## LaPd4Ge2 (P42/mnm), Al substituting for Ge, 1 in 8
HSE06 results
ΔE_sub: -0.23 eV

## rhombohedral CdIn4P4S (R3m), substitutional aluminum on the indium site (Al_In) (site 4 of 4), substitution level 1/16
PBEsol results
ΔE_sub: -0.65 eV

## LaFeSn3 (I4mm), Ni substituting for Fe, 1 in 5
OFR2 results
remark: doubtful: it includes the strain energy of another functional's geometry
ΔE_sub: -0.95 eV

## trigonal mercury telluride HgTe (P3_221), substitutional arsenic on the mercury site (As_Hg), substitution level 1/12
r2SCAN+SOC results
remark: doubtful: it includes the strain energy of another functional's geometry
ΔE_sub: 1.48 eV

## orthorhombic potassium scandium ruthenium oxide KScRu2O6 (Imm2), substitutional bismuth on the ruthenium site (Bi_Ru), substitution level 1/6
HSE06 results
remark: doubtful: it includes the strain energy of another functional's geometry
ΔE_sub: 0.34 eV

## tetragonal IrRh3 intermetallic (I4/mmm), substitutional gold on the rhodium site (Au_Rh) (site 1 of 2), substitution level 1/24
HSE06 results
remark: doubtful: it includes the strain energy of another functional's geometry
ΔE_sub: 0.85 eV

## trigonal Cd3Zn3Se2Te4 (P3m1), substitutional indium on the zinc site (In_Zn) (site 2 of 3), substitution level 1/9
vdW-DF3-opt2 results
remark: doubtful: it includes the strain energy of another functional's geometry
ΔE_sub: 0.84 eV

## Pt4SSe4Te3 (P1), Bi substituting for Se (site 4 of 4), 1 in 8
rVV10 results
ΔE_sub: 0.21 eV

## hexagonal-diamond Ge, boron substitutional (B_Ge), substitution level 1/48
r2SCAN results
remark: doubtful
ΔE_sub: 0.75 eV

## tetragonal Pt6AuSn intermetallic (P4/mmm), substitutional copper on the gold site (Cu_Au), substitution level 1/4
r2SCAN+SOC results
ΔE_sub: -0.52 eV

## α-V2O5 (Pmmn), substitutional antimony on the vanadium site (Sb_V), substitution level 1/8
LDA results
remark: doubtful: it includes the strain energy of another functional's geometry
ΔE_sub: 5.53 eV

## 6H-SiC (P63mc), Mg substituting for Si (site 3 of 3), 1 in 24
r2SCAN+D3(BJ) results
ΔE_sub: 4.28 eV

## MgAg2In (Fm-3m), Pt substituting for Ag, 1 in 16
PBEsol results
ΔE_sub: -1.21 eV

## okayamalite (Ca2B2SiO7), substitutional chlorine on the oxygen site (Cl_O) (next to 2 B), substitution level 1/28
r2SCAN results
ΔE_sub: 8.96 eV

## monoclinic magnesium cadmium zinc oxide Mg3Cd2Zn3O8 (Cm), substitutional chlorine on the oxygen site (Cl_O) (site 4 of 8), substitution level 1/16
LDA results
remark: doubtful: it includes the strain energy of another functional's geometry
ΔE_sub: 2.89 eV

## Pt3Se4 (R-3m), Cl substituting for Se (site 2 of 2), 1 in 16
PET-MAD-S 1.6 (machine-learned potential) results
remark: doubtful: it includes the strain energy of another functional's geometry
ΔE_sub: 0.10 eV